formula & space group & system & method & remark & surface energy [J/m2] & lab value \\
\hline
(10$\bar{1}$0) hexagonal AuIn surface & P6$_{3}$/mmc, #194 & 11.2 Å thick layer & r²SCAN+SOC & doubtful: it includes the strain energy of another functional's geometry & 0.68 & - \\
CaBiO3 & P21/c & (010) surface, 12.0 Å film & TM & doubtful: it includes the strain energy of another functional's geometry & 0.81 & - \\
(110) monoclinic Ag$_{4}$CuAl$_{3}$ surface & P2/m, #10 & 4.9 Å thick layer & EAM (force field) & doubtful: the cells may differ in a second way, such as a distortion that only some of them made, so their differences needn't come from the stated change & 1.05 & - \\
Pd3CuGa2 & Ibam & (010) surface, 19.7 Å film & HSE12s & doubtful: it includes the strain energy of another functional's geometry & 1.10 & - \\
(110) tetragonal RhSn$_{4}$ surface & I4$_{1}$/acd, #142 & 4.4 Å thick layer & PBEsol & - & 0.79 & - \\
(001) orthorhombic ZrNb$_{2}$Mo$_{2}$ surface & Cmcm, #63 & 4.7 Å thick layer & PBEsol & - & 2.36 & - \\
(100) tetragonal MoAl surface & P4/nmm, #129 & 4.8 Å thick layer & r2SCAN & - & 2.77 & - \\
(311) L12 Pt$_{3}$In surface & - & 6.0 Å thick layer & r2SCAN & - & 1.73 & - \\
(311) L12 Ni$_{3}$Fe surface & Pm$\bar{3}$m, #221 & 5.3 Å thick layer & LDA & doubtful: it includes the strain energy of another functional's geometry & 3.45 & - \\
(001) tetragonal Mg$_{4}$In$_{4}$Sn surface & I4/mmm, #139 & 8.8 Å thick layer & HSEsol & doubtful: it includes the strain energy of another functional's geometry & 0.69 & - \\
Fe4NiAl5 & P4/mmm & (110) surface, 8.1 Å film & HSE06 & doubtful: it includes the strain energy of another functional's geometry & 1.07 & - \\
hcp Al & P63/mmc & (10-11) surface, 10.9 Å film & HSE06 & doubtful: it includes the strain energy of another functional's geometry & 0.92 & Al (fcc, Fm-3m): mean surface energy = 1.14 J/m² \\
(11$\bar{2}$0) hexagonal CaAuAs surface & P$\bar{6}$m2, #187 & 10.8 Å thick layer & r²SCAN+rVV10+SOC & doubtful: it includes the strain energy of another functional's geometry & 1.04 & - \\
(001) wolframite-type magnesium molybdate surface & - & 7.3 Å thick layer & HSE06 & - & 0.99 & - \\
La3Cu2Zn & P4/mmm & (110) surface, 5.1 Å film & PET-OMAD-S (machine-learned potential) & - & 0.74 & - \\
(101) tetragonal Ca$_{5}$Zn$_{4}$Ga surface & P4/mmm, #123 & 7.1 Å thick layer & r²SCAN+SOC & doubtful: it includes the strain energy of another functional's geometry & 0.92 & - \\
CdGaSbTe & R3m & (11-20) surface, 4.4 Å film & r2SCAN & - & 0.31 & - \\
(100) orthorhombic ZrCuGa surface & Pnma, #62 & 9.7 Å thick layer & r²SCAN+SOC & doubtful: it includes the strain energy of another functional's geometry & 2.11 & - \\
(100) tetragonal PdAu$_{4}$Ag$_{3}$ surface & I4/mmm, #139 & 6.1 Å thick layer & r²SCAN+SOC & doubtful: it includes the strain energy of another functional's geometry & 1.18 & - \\
LiAuC2 & P-6m2 & (11-20) surface, 9.4 Å film & HSE06 & - & 0.24 & - \\
PbSnSSe & P21/m & (010) surface, 6.3 Å film & LDA & doubtful: it includes the strain energy of another functional's geometry & 0.48 & - \\
(010) triclinic RbSbS$_{2}$ surface & P$\bar{1}$, #2 & 9.2 Å thick layer & PBEsol & - & 0.26 & - \\
(010) monoclinic Na$_{3}$SbCo$_{2}$O$_{6}$ surface & C2/m, #12 & 9.1 Å thick layer & PBEsol & - & 0.69 & - \\
(110) tetragonal Ti$_{4}$WRu$_{3}$ surface & P4/mmm, #123 & 4.3 Å thick layer & PBEsol & - & 2.62 & - \\
Ti2Au & I4/mmm & (001) surface, 5.6 Å film & r²SCAN+rVV10 & doubtful: it includes the strain energy of another functional's geometry & 3.14 & - \\
(010) monoclinic Ag$_{2}$CdGeSe$_{3}$Te surface & Cm, #8 & 4.2 Å thick layer & r2SCAN & - & 0.41 & - \\
(100) tetragonal HfNbPd surface & P4/nmm, #129 & 8.5 Å thick layer & PBEsol & - & 2.37 & - \\
Ir & P63/mmc & (0001) surface, 4.4 Å film & HISS & doubtful: it includes the strain energy of another functional's geometry & 2.74 & - \\
(0001) hexagonal CrRh$_{2}$ surface & P6$_{3}$/mmc, #194 & 12.7 Å thick layer & PET-OMat-S (machine-learned potential) & - & 1.53 & - \\
(10$\bar{1}$0) hexagonal Y$_{2}$PtAs$_{2}$ surface & P6$_{3}$mc, #186 & 14.7 Å thick layer & r2SCAN & - & 1.38 & - \\
LaV6Sn6 & P6/mmm & (10-11) surface, 12.7 Å film & BLYP & doubtful: it includes the strain energy of another functional's geometry & 0.76 & - \\
Pt4Cu5 & I4/mmm & (001) surface, 3.8 Å film & r²SCAN+SOC & doubtful: it includes the strain energy of another functional's geometry & 1.99 & - \\